[RPBE//rev-vdW-DF2] CHOH/Mo(110) (remark: the same calculation in rev-vdW-DF2 missed its lab check; some starts fell apart, so it may be short-lived): ΔE_f (vs. CH4(g), H2O(g), H2(g)) = 1.75 eV
[HSE06 (relaxed in HSE06)] H2O impurity (one molecule, intact or as two OH) in amorphous InGaZnO4 from a 270 K/ps quench, at a site beside a void where it rests at charge 0 as two hydroxyls, with O bonded to Zn at 2.00 Å, Zn at 2.06 Å, Ga at 2.11 Å, and O bonded to Zn at 2.06 Å, In at 2.11 Å, Fermi level at the conduction band minimum, against water vapour (remark: a learned potential made the glass; not checked against measurements, and a related check on crystals missed; without dispersion; one site in one model): defect formation energy, q = 0 = -1.13 eV
[optB88-vdW//rev-vdW-DF2] adsorbed SiClI2 on Si-terminated C54-TiSi2(111) (remark: the same calculation in rev-vdW-DF2 missed its lab check): formation energy ΔE_f with respect to gaseous HCl, SiH4, HI and H2 = -3.44 eV
[r²SCAN] oxygen vacancy in amorphous In–Zn–O (In:Zn = 5:1), mean over sites, Fermi level at the conduction band minimum, against ½O2 (remark: a learned potential made the glass; not checked against measurements): defect formation energy, q = +2 = 1.96 eV